Calculated properties

Sb_{Si} in β-Si₃N₄ (total magnetic moment 1 μB for q = 0 and 0 μB for q = -1, metastable configuration at q = 0) was studied in HISS (remark: it has rearranged away from the named sites; one charge is never the lowest (negative U); from an extrapolated curve; such barriers missed their lab check, and real ones can be far lower), where its classical activation energy for hole capture at charge -1, from the CC diagram equals 0.48 eV.

Within HISS, Tc on Ga's site in wurtzite GaN (space group P63mc) (net spin 1 μB at charge +1 and 0 μB at charge 0) (remark: from an extrapolated curve; such barriers missed their lab check, and real ones can be far lower) is found to have a classical activation energy for hole capture at charge 0, from the CC diagram of 1.77 eV.

Within HISS, V_{In} in InGaZnO₄ (space group P2/m, no. 10) (cations ordered, In site, first shell of 6 O with mean distance 2.19 Å, m_tot = 1 μB at q = -2 and 0 μB at q = -3) (remark: from an extrapolated curve; such barriers missed their lab check, and real ones can be far lower) is found to have a classical activation energy for hole capture at charge -3, from the CC diagram of 0.15 eV.

Within DD-r2SCAN, Zn on Si's site in α-quartz SiO2 (space group P3221) (net spin 2 μB at charge +2 and 1 μB at charge +1) (remark: it has rearranged away from the named sites; the same atoms are lower as another defect; the spin is unsure; such barriers missed their lab check, and real ones can be far lower) is found to have a classical activation energy for hole capture at charge +1, from the CC diagram of 0.04 eV and a Marcus barrier for valence-band hole capture by the +1 charge state of 0.01 eV.

Within HISS, Hf-site Tc in monoclinic HfO2 (space group P21/c, monoclinic) (total magnetic moment 1 μB for q = -2 and 0 μB for q = -3) (remark: one charge is never the lowest (negative U); a lower electronic state was found; the carrier changes its orbital on the way; one vibration describes it poorly; such barriers missed their lab check, and real ones can be far lower) is found to have a classical electron capture barrier at charge -2 from the configuration coordinate diagram of 0.42 eV and a nonradiative electron capture barrier in the Marcus approximation, charge state -2 before capture of 0.30 eV.

The Bi_{Si}-Zn_{Si} complex in Si (spin magnetic moments of 1 and 0 μB in charge states 0 and -1, respectively) was studied in DFT-HSE06 (remark: from an extrapolated curve; such barriers missed their lab check, and real ones can be far lower), where its classical electron capture barrier at charge 0 from the configuration coordinate diagram equals 0.78 eV.

S on O's site in monoclinic ZrO2 (space group P21/c) (on the O site with 3 Zr neighbours at a mean 2.09 Å, net spin 1 μB at charge +5 and 0 μB at charge +4, in a metastable form at charge +4) was studied in HISS (remark: it has rearranged away from the named sites; one charge is never the lowest (negative U); an unsure charge correction; the host also self-traps holes; such barriers missed their lab check, and real ones can be far lower), where its classical activation energy for hole capture at charge +4, from the CC diagram equals 0.02 eV and its Marcus barrier for valence-band hole capture by the +4 charge state equals 0.02 eV.

Ta_{Si} in 4H-SiC (space group P6₃mc, no. 186) (at a cubic (k) Si lattice site, total spin moment 1 μB in the 0 charge state and 2 μB in the -1 charge state) was studied in DD-r2SCAN (remark: such barriers missed their lab check, and real ones can be far lower), where its classical electron capture barrier at charge 0 from the configuration coordinate diagram equals 0.01 eV and its nonradiative electron capture barrier in the Marcus approximation, charge state 0 before capture equals 0.01 eV.